optB88-vdW//rev-vdW-DF2 run on the reaction Mo((CH3)3CN)2(N(CH3)2)2* → Mo((CH3)3CN)(N(CH3)2)2* + (CH3)3CN* on Mo(111) (remark: the same calculation in rev-vdW-DF2 missed its lab check) finished: intrinsic activation energy of the surface step, from the adsorbed reactant = 0.09 eV, TS energy vs. gas-phase reactant = -4.60 eV
rev-vdW-DF2 run on the reaction Ru(acac)(CO)* → Ru(CO)* + acac* on Al-terminated RuAl(100), acac: acetylacetonate (remark: this method missed its lab check; the top lies below the separated reactants or products) finished: intrinsic activation energy of the surface step, from the adsorbed reactant = 0.33 eV
rev-vdW-DF2 run on CH₃N(CH₃)CH₂C(CH₂)O* → CH₃N(CH₂)CH₂C(CH₂)O* + H* on Cu(111) (remark: this method missed its lab check) finished: intrinsic activation energy of the surface step, from the adsorbed reactant = 1.26 eV
rev-vdW-DF2 run on the reaction Ir(CH3)(CO)3* → Ir(CO)3* + CH3* on Al/Ir-terminated IrAl(110) (remark: this method missed its lab check) finished: intrinsic activation energy of the surface step, from the adsorbed reactant = 1.02 eV
optB88-vdW//rev-vdW-DF2 run on H abstraction from CH₃CH₂OH* to give CH₃CHOH* and H* on Ru(0001) bearing 1.3 PhEt per nm², 1.59 nm² cell, PhEt: ethylbenzene (remark: the same calculation in rev-vdW-DF2 missed its lab check on clean surfaces' barriers) finished: intrinsic activation energy of the surface step, from the adsorbed reactant = 0.92 eV, Ea,rev (from separately adsorbed products) = 0.95 eV
RPBE//rev-vdW-DF2 run on loss of one H atom from adsorbed AlH₃Cl to the surface, forming AlH₂Cl* and H*, on Al-terminated CuAl₂(001) (θ phase) finished: intrinsic activation energy of the surface step, from the adsorbed reactant = 0.49 eV
rev-vdW-DF2 run on Ta(CH₃O)₂N* dissociation into Ta(CH₃O)₂* and N* on the N-terminated ε-TaN(101̄1) surface (remark: this method missed its lab check) finished: intrinsic activation energy of the surface step, from the adsorbed reactant = 1.46 eV
r2SCAN+rVV10//rev-vdW-DF2 run on the reaction CH3CH2CHC* → CH3CHCHC* + H* on Ir(211) (remark: the same calculation in rev-vdW-DF2 missed its lab check) finished: intrinsic activation energy of the surface step, from the adsorbed reactant = 0.49 eV
r2SCAN+rVV10//rev-vdW-DF2 run on dissociation of adsorbed cyclo[C(CH₃)(SiCl₂)CHCHCHCH] into adsorbed MeCp and SiCl₂ on the Si-terminated (011) surface of PtSi (lattice parameters b < a < c) (remark: the same calculation in rev-vdW-DF2 missed its lab check; a much lower path may exist) finished: intrinsic activation energy of the surface step, from the adsorbed reactant = 1.69 eV
RPBE//rev-vdW-DF2 run on Mo(NH₃)(CO)₂* decomposition to Mo(NH₂)(CO)₂* + H* over Mo/N-terminated β-Mo₂N(001) (remark: the surface itself rearranges) finished: intrinsic activation energy of the surface step, from the adsorbed reactant = 1.15 eV
rev-vdW-DF2 run on reaction Ni(CH2CHCH2)(Cp)* → Ni(CH2CHCH2)* + (Cp)* on Ni(111) (remark: this method missed its lab check; the saddle is mainly another motion than the bond's breaking) finished: intrinsic activation energy of the surface step, from the adsorbed reactant = 0.47 eV, TS energy vs. gas-phase reactant = -0.61 eV
r2SCAN+rVV10//rev-vdW-DF2 run on the reaction TaI* → Ta* + I* on Al-terminated Al3Ta(110) (remark: the same calculation in rev-vdW-DF2 missed its lab check) finished: intrinsic activation energy of the surface step, from the adsorbed reactant = 0.98 eV